Calculated properties

zinc-blende Si0.5Ge0.5, copper replacing silicon (Cu_Si), ordered alloy, total magnetic moment 1 μB for q = 0 and 0 μB for q = -1 by r²SCAN (remark: the spin is unsure; this method missed its lab check) => trap level Et − Ev (0/1−) 0.22 eV, trap depth Ec − Et (0/1−) 0.55 eV
diamond cubic Si [Fd-3m], Al on Si's site next to Al on Si's site, net spin 1 μB at charge -1 and 0 μB at charge -2 by HISS (remark: the pair isn't bound at some charges; this method missed its lab check) => trap level Et − Ev (1−/2−) 1.29 eV, trap depth Ec − Et (1−/2−) 0.13 eV
zircon (ZrSiO4), platinum replacing silicon (Pt_Si) by HSE06 (remark: spin-orbit coupling matters here, and is left out; less sure for a partly filled d or f shell; the host's gap may be too narrow) => trap level Et − Ev (1−/2−) 3.90 eV, trap depth Ec − Et (1−/2−) 2.56 eV
rhombohedral diantimony tritelluride, strontium replacing antimony (Sr_Sb) by DD-RSH-CAM + a hydrogenic model with r²SCAN's band mass (remark: an unsure finite-size correction; spin-orbit coupling matters here, and is left out; this method missed its lab check) => trap level Et − Ev (0/1−) 0.00 eV, trap depth Ec − Et (0/1−) 0.28 eV
ordered In0.25Al0.75P [P-43m], strontium replacing indium (Sr_In), alloy with ordered site occupancies by r²SCAN with HSE06 band edges + a polaron self-interaction correction (remark: the host's gap may be too narrow; this method missed its lab check) => trap level Et − Ev (0/1−) 0.80 eV, trap depth Ec − Et (0/1−) 1.61 eV
monoclinic gallium sesquioxide, complex of hafnium replacing gallium and nitrogen replacing oxygen (Hf_Ga–N_O), ground-state configuration in each charge state by DD-r²SCAN (remark: the pair may not be bound; its two charges lie on unlike sites or axes; not checked against measurements) => trap level Et − Ev (1+/0) 2.53 eV, pressure coefficient of the (+1/0) transition level relative to the valence band maximum 2 meV/GPa, pressure dependence of the (+1/0) level depth below EC, d(EC − ET)/dP 42 meV/GPa
4H-carborundum, complex of fluorine replacing carbon and germanium replacing silicon (F_C–Ge_Si), ground-state configuration in each charge state by HSE06 (remark: its two charges lie on unlike sites or axes; not checked against measurements) => trap level Et − Ev (3+/1+) 0.87 eV, pressure coefficient of the (+3/+1) transition level relative to the valence band maximum -2 meV/GPa, pressure dependence of the (+3/+1) level depth below EC, d(EC − ET)/dP 5 meV/GPa
MgZnO2 [Pmc21], Pt on Mg's site, an ordered alloy by r²SCAN with HSE06 band edges (remark: spin-orbit coupling matters here, and is left out; less sure for a partly filled d or f shell; the host's gap may be too narrow) => trap level Et − Ev (2+/1+) 1.32 eV, trap depth Ec − Et (2+/1+) 2.54 eV, trap level Et − Ev (1+/0) 2.14 eV, trap depth Ec − Et (1+/0) 1.73 eV, trap level Et − Ev (0/1−) 2.92 eV, trap depth Ec − Et (0/1−) 0.95 eV
corundum (aluminum(III) oxide), complex of yttrium replacing aluminum and zinc replacing aluminum (Y_Al–Zn_Al), ground-state configuration in each charge state by DD-r²SCAN (remark: its two charges lie on unlike sites or axes; not checked against measurements) => trap level Et − Ev (0/1−) 2.30 eV, pressure coefficient of the (0/-1) transition level relative to the valence band maximum 8 meV/GPa, pressure dependence of the (0/-1) level depth below EC, d(EC − ET)/dP 42 meV/GPa
inverse spinel dizinc stannate [P4_122], selenium replacing oxygen (Se_O), 8d lattice site, coordination shell of 3 zinc and 1 tin atoms, mean neighbour distance 2.04 Å by G0W0 from r²SCAN + r²SCAN relaxation energies (remark: the host's gap may be too narrow; not converged with the cell's size; not checked against measurements) => trap level Et − Ev (2+/1+) 1.46 eV, trap level Et − Ev (1+/0) 1.53 eV
tellurium ad-atom on a single freestanding sheet of 2H-phase WSe2 by HSE06 (remark: such values missed their lab check) => trap level Et − Ev (0/1−) 2.15 eV, trap depth Ec − Et (0/1−) -0.07 eV, ε(0/-1) vs. vacuum -3.33 eV
2H-aluminium nitride, iron replacing aluminum (Fe_Al), M_tot = 4 μ_B at q = +1, M_tot = 5 μ_B at q = 0 by HSE06 => trap level Et − Ev (1+/0) 0.41 eV, trap depth Ec − Et (1+/0) 5.18 eV
β-Si3N4 [P63/m], C on N's site next to C on Si's site, in its lowest form at each charge by DD-r²SCAN (remark: not checked against measurements) => trap level Et − Ev (1−/3−) 5.35 eV, pressure coefficient of the (-1/-3) transition level relative to the valence band maximum 20 meV/GPa, pressure dependence of the (-1/-3) level depth below EC, d(EC − ET)/dP -6 meV/GPa
one additional Rh atom in an amorphous SiOₓ network with x = 1.75, averaged over the lowest-energy site in each cell by r²SCAN (remark: not checked against measurements; the glass is a bond-switching model; inside a band) => trap level Et − Ev (2+/1+) -0.79 eV
baddeleyite-type hafnium(IV) oxide, complex of magnesium replacing hafnium and titanium replacing hafnium (Mg_Hf–Ti_Hf), ground-state configuration in each charge state by DD-r²SCAN (remark: its two charges lie on unlike sites or axes; not checked against measurements) => trap level Et − Ev (0/2−) 1.75 eV, pressure coefficient of the (0/-2) transition level relative to the valence band maximum 12 meV/GPa, pressure dependence of the (0/-2) level depth below EC, d(EC − ET)/dP -4 meV/GPa
zinc-blende boron monoarsenide, vanadium replacing boron by DD-RSH-CAM (remark: less sure for a partly filled d or f shell; this method missed its lab check) => trap level Et − Ev (1+/0) 0.30 eV, trap depth Ec − Et (1+/0) 1.50 eV, trap level Et − Ev (0/1−) 0.91 eV, trap depth Ec − Et (0/1−) 0.88 eV